Calculated properties

(010) MnP-type NiGe surface, 7.0 Å film by PBE → density of states N(E) averaged over approximately EF ± 0.4 eV 0.554 states/eV per atom
α-Na₂MoO₄ by r²SCAN+rVV10 → E_f -2.3 eV per atom [measured: formation enthalpy -1468.1 kJ/mol (298 K)]
ZrTiO4 (Pmma), (100) surface, 9.7 Å film by LDA+U → ionisation energy 6.6 eV
(100) In₂PAs surface (Pmn2₁), 8.6 Å film by WC → computed Eg^dir 0.950 eV
(110) α′-CoFe surface, 11.9 Å film by WC (remark: doubtful) → spin polarization near the Fermi level -58.16 %
(101̄0) intermetallic PtAu surface (R3̄m), 5.8 Å film by MACE-MPA-0 (machine-learned potential) → surface energy γ 1.3 J/m^2
Pt₃SSe₅, 2D form by LDA → lattice constant a 3.638 Å, unit-cell edge length b 18.91 Å, thickness excluding van der Waals radii 2.696 Å
orthorhombic FeSe₂ by SCAN (remark: doubtful) → computed Eg^dir 1.334 eV